With HSE06, we obtain for a Ga vacancy with added H near the interface of amorphous Al2O3 on amorphous InGa3Zn2O8 (2.2 Å into the amorphous InGa3Zn2O8 from interface 1) (remark: one site in one model; this method missed its lab check) an isotropic O-17 hyperfine coupling of the atom with the most spin (charge state +1) of -51.1 MHz. With HSE06, we obtain for the oxygen vacancy with 2 adjacent Hf replaced by 2 La near the interface between amorphous HfO2 and amorphous In2O3 (5.4 Å into the amorphous HfO2 from interface 1) (remark: one site in one model; this method missed its lab check) an isotropic O-17 hyperfine coupling of the atom with the most spin (charge state +1) of -79.0 MHz. With HSE06, we obtain for O interstitial near the amorphous Al2O3/amorphous InGaZnO4 interface (0.8 Å into the amorphous InGaZnO4 from interface 1, bonded to 1 O at charge +2, bonded to 1 Al + 1 Ga + 1 Zn at charge -2) (remark: one site in one model; the defect moves or rebonds away from this site; this method missed its lab check) an isotropic O-17 hyperfine coupling of the atom with the most spin (charge state -1) of -37.3 MHz.